{"formula": "spinel MgO₄Ti₂", "case": "under 5 GPa", "xc": "PBEsol", "DOS near E_F (about ±0.4 eV) [states/eV per atom]": 0.548}
{"formula": "trigonal Hf₄N₆NbZr", "sg": "#156", "case": "+1.5% biaxial strain parallel to (0001)", "xc": "SCAN", "DOS near E_F (about ±0.4 eV) [states/eV per atom]": 0.312}
{"formula": "trigonal AuCuSn₂", "sg": "#164", "case": "-1.5% biaxial strain parallel to (0001)", "xc": "PBEsol", "DOS near E_F (about ±0.4 eV) [states/eV per atom]": 0.324, "energy difference ΔE with respect to the unstrained lattice [meV per atom]": 5.306, "mean in-plane normal stress in the tension-positive convention [GPa]": -2.532}
{"formula": "tetragonal CsO₁₂Os₄Tl", "sg": "#119", "xc": "r2SCAN", "DOS near E_F (about ±0.4 eV) [states/eV per atom]": 0.528}
{"formula": "orthorhombic B₂InP₃", "sg": "#63", "xc": "LDA", "DOS near E_F (about ±0.4 eV) [states/eV per atom]": 0.253}
{"formula": "tetragonal CrNbO₁₀S₂", "sg": "#75", "xc": "LAK", "remark": "doubtful", "DOS near E_F (about ±0.4 eV) [states/eV per atom]": 0.157, "spin polarisation in the vicinity of the Fermi level [%]": 13.10}
{"formula": "monoclinic O₄RuTi", "sg": "#14", "case": "+2% biaxial strain parallel to (010)", "xc": "LDA", "DOS near E_F (about ±0.4 eV) [states/eV per atom]": 0.686, "largest single-site spin moment (m_max) [μB]": 0.001}
{"formula": "monoclinic Ga₆Se₂Te₇", "sg": "#12", "xc": "LDA", "DOS near E_F (about ±0.4 eV) [states/eV per atom]": 0.396}
{"formula": "tetragonal Ag₂AlLi", "sg": "#123", "case": "33% unlike-species pairs, P4/mmm ordering", "xc": "PBE", "remark": "doubtful", "DOS near E_F (about ±0.4 eV) [states/eV per atom]": 0.292, "ΔE relative to the Fm3̄m configuration [meV per atom]": 76.69}
{"formula": "rhombohedral CoNiSi₄", "sg": "#166", "xc": "vdW-DF-cx", "DOS near E_F (about ±0.4 eV) [states/eV per atom]": 0.217}
{"formula": "tetragonal Al₂BiLa₃O₉", "sg": "#123", "xc": "WC", "remark": "doubtful", "DOS near E_F (about ±0.4 eV) [states/eV per atom]": 0.281}
{"formula": "hexagonal BaO₁₈W₆", "sg": "#183", "case": "+1.5% biaxial strain parallel to (0001)", "xc": "r2SCAN", "DOS near E_F (about ±0.4 eV) [states/eV per atom]": 0.169}
{"formula": "PtRh2Ni3Al6", "sg": "Pmm2", "xc": "r2SCAN", "DOS near E_F (about ±0.4 eV) [states/eV per atom]": 0.426}
{"formula": "monoclinic CdIMnP", "sg": "#8", "case": "+2% biaxial strain parallel to (001)", "xc": "LDA", "DOS near E_F (about ±0.4 eV) [states/eV per atom]": 0.381, "largest single-site spin moment (m_max) [μB]": 3.709, "energy difference ΔE with respect to the unstrained lattice [meV per atom]": 1.177, "mean in-plane normal stress in the tension-positive convention [GPa]": 0.320}
{"formula": "orthorhombic CN₂NbTaV", "sg": "#38", "case": "-1.5% biaxial strain parallel to (010)", "xc": "LDA", "DOS near E_F (about ±0.4 eV) [states/eV per atom]": 0.323}
{"formula": "orthorhombic FeMnNi₂", "sg": "#47", "case": "+1% biaxial strain parallel to (001)", "xc": "PBEsol", "DOS near E_F (about ±0.4 eV) [states/eV per atom]": 0.959, "largest single-site spin moment (m_max) [μB]": 2.802, "energy difference ΔE with respect to the unstrained lattice [meV per atom]": 2.672, "mean in-plane normal stress in the tension-positive convention [GPa]": 4.193}
{"formula": "Hf2ZrCN2", "sg": "C2", "xc": "PBEsol", "DOS near E_F (about ±0.4 eV) [states/eV per atom]": 0.267}
{"formula": "cubic NbTe₂", "sg": "#205", "xc": "PBE+D3(BJ)", "DOS near E_F (about ±0.4 eV) [states/eV per atom]": 1.313, "energy relative to the 1T phase [meV per atom]": 378.8}
{"formula": "tetragonal HfNb₃O₈", "sg": "#111", "xc": "PBEsol", "DOS near E_F (about ±0.4 eV) [states/eV per atom]": 0.739}
{"formula": "orthorhombic Al₂N₃Ti", "sg": "#59", "xc": "WC", "DOS near E_F (about ±0.4 eV) [states/eV per atom]": 0.167}
{"formula": "tetragonal MgO₄V₂", "sg": "#141", "xc": "vdW-DF-cx", "DOS near E_F (about ±0.4 eV) [states/eV per atom]": 0.622}
{"formula": "tetragonal MoO₆Re", "sg": "#129", "case": "ε_biax = -4.5% in the (001) plane, all other strains zero", "xc": "PBE", "DOS near E_F (about ±0.4 eV) [states/eV per atom]": 0.172, "energy difference ΔE with respect to the unstrained lattice [meV per atom]": 101.4, "mean in-plane normal stress in the tension-positive convention [GPa]": -27.82}
{"formula": "ZrCo6Ge6", "sg": "P6/mmm", "case": "+1.6% biaxial strain in the (11-20) plane, other dimensions held", "xc": "LDA", "DOS near E_F (about ±0.4 eV) [states/eV per atom]": 0.767, "energy difference ΔE with respect to the unstrained lattice [meV per atom]": 10.03, "mean in-plane normal stress in the tension-positive convention [GPa]": 7.734}
{"formula": "monoclinic Ag₃Cu₉Sn₄", "sg": "#6", "case": "uniaxial [001] strain of +4.5%", "xc": "PBE+D3(BJ)", "DOS near E_F (about ±0.4 eV) [states/eV per atom]": 0.275}
{"formula": "Sn2Te3S", "sg": "Cm", "case": "+3% biaxial strain in the (010) plane", "xc": "r2SCAN+D3(BJ)", "DOS near E_F (about ±0.4 eV) [states/eV per atom]": 0.313, "mean in-plane normal stress in the tension-positive convention [GPa]": 1.227}
{"formula": "trigonal C₆Si₅Ta", "sg": "#156", "case": "-1.6% biaxial strain parallel to (112̄0)", "xc": "GFN1-xTB (tight binding)", "DOS near E_F (about ±0.4 eV) [states/eV per atom]": 0.219, "energy difference ΔE with respect to the unstrained lattice [meV per atom]": 7.454, "mean in-plane normal stress in the tension-positive convention [GPa]": -6.538}
{"formula": "orthorhombic Pt₇Si₄", "sg": "#44", "case": "ε_biax = +1% in the (100) plane, all other strains zero", "xc": "PBEsol", "DOS near E_F (about ±0.4 eV) [states/eV per atom]": 0.333, "energy difference ΔE with respect to the unstrained lattice [meV per atom]": 3.336, "mean in-plane normal stress in the tension-positive convention [GPa]": 4.398}
{"formula": "NbW3S8", "sg": "Pmm2", "xc": "PBE+D3(BJ)", "DOS near E_F (about ±0.4 eV) [states/eV per atom]": 0.229}
{"formula": "RhCo", "sg": "Fd-3m", "xc": "rSCAN", "DOS near E_F (about ±0.4 eV) [states/eV per atom]": 1.087, "spin polarisation in the vicinity of the Fermi level [%]": -53.63, "largest single-site spin moment (m_max) [μB]": 2.162}
{"formula": "V2WMoS8", "sg": "Pmm2", "case": "+0.8% biaxial strain in the (010) plane", "xc": "PBE+D3(BJ)", "remark": "doubtful", "DOS near E_F (about ±0.4 eV) [states/eV per atom]": 0.457}
{"formula": "La3Ir4Fe4B6", "sg": "Fmm2", "xc": "r2SCAN", "DOS near E_F (about ±0.4 eV) [states/eV per atom]": 0.365, "spin polarisation in the vicinity of the Fermi level [%]": -0.16, "largest single-site spin moment (m_max) [μB]": 1.921}
{"formula": "monoclinic O₈TiV₃", "sg": "#10", "xc": "r2SCAN", "DOS near E_F (about ±0.4 eV) [states/eV per atom]": 0.398, "spin polarisation in the vicinity of the Fermi level [%]": 99.64, "largest single-site spin moment (m_max) [μB]": 1.307}